DFT results

crystal & space group & system & functional & result \\
\hline
α-SnO & - & tellurium on the tin site (TeSn), 1-in-16 replacement & r2SCAN meta-GGA & mean density of states in a window of roughly ±0.4 eV centred on E$_{F}$ 0.056 states/eV per atom \\
Ir$_{2}$AuZn$_{3}$ & No. 123 & indium on the zinc site (InZn) (next to 4 Au, 4 Ir and 6 Zn), 1-in-12 replacement & GGA-PBEsol & mean density of states in a window of roughly ±0.4 eV centred on E$_{F}$ 0.315 states/eV per atom \\
Zn$_{3}$Al$_{3}$Ga$_{2}$ & No. 166 & - & BEEF-vdW & mean density of states in a window of roughly ±0.4 eV centred on E$_{F}$ 0.341 states/eV per atom; elastic stiffness constant C$_{12}$ 42.68 GPa \\
RbK2SnSb3 & Cm & - & TASK & harmonic mean of the directional hole effective masses 0.452 m_e \\